DFT results

amorphous ternary oxide containing gallium and zinc in a mole ratio of 1 to 5, Zn atom (bonded to 5 O; to 4 O without the defect; 3.57 Å from the defect) at an O vacancy (charge 0; the missing O was bonded to 1 Ga and 2 Zn; nearest metals Zn at 1.6 Å, Zn at 1.6 Å, Ga at 1.6 Å, Zn at 3.2 Å and Zn at 3.4 Å); HSE06 on r2SCAN geometries (remark: such values missed their lab check; a learned potential made the glass); nuclear quadrupole coupling constant C_Q of ⁶⁷Zn -22.6 MHz